Computed values

According to rev-vdW-DF2, F at a subsurface interstitial site of Si-terminated C54-TiSi2(111) (axes a < b < c, the most weakly bound atom of an adsorbed layer of 4.4 F atoms/nm² (3 per cell), with the others left on the surface, most stable site 2.15 to 4.3 Å deep) (remark: the clean surface is partly reconstructed) has a height of F relative to the top atomic plane of the clean surface of -3.31 Å, a nearest-neighbor F–Si distance of 1.85 Å, a nearest-neighbor F–Ti distance of 2.09 Å, a distance between F and its nearest F neighbour in the adsorbed layer of 5.65 Å and a net Bader charge of F of -0.94 e.